DFT results

Task: estimate the GGA-PBEsol result for Pt2Pd4Ge3 [Amm2, orthorhombic].
Answer: mean atomic volume 14.9 Å³ per atom

Q: What does GGA-PBEsol give for Ni3Mn (0001) [P6_3/mmc, hexagonal] (8.1 Å film)?
A: The surface formation energy is 2.36 J m⁻².